Calculated properties

wurtzite GaN in P63mc, Al on Ga's site next to Si on Ga's site; r²SCAN; lowest energy found relative to the nearest-neighbour configuration for defects 4.5 Å apart in charge state +1: -0.04 eV
monoclinic HfO2, In_{Hf}-N_{O} complex; r²SCAN; lowest energy found relative to the nearest-neighbour configuration for defects 3.84 Å apart in charge state -2: -0.06 eV; lowest energy found relative to the nearest-neighbour configuration for defects 4.02 Å apart in charge state -2: -0.03 eV; lowest energy found relative to the nearest-neighbour configuration for defects 4.24 Å apart in charge state -2: -0.06 eV; lowest energy found relative to the nearest-neighbour configuration for defects 4.36 Å apart in charge state -2: -0.07 eV; lowest energy found relative to the nearest-neighbour configuration for defects 4.45 Å apart in charge state -2: -0.04 eV; lowest energy found relative to the nearest-neighbour configuration for defects 4.49 Å apart in charge state -2: 0.01 eV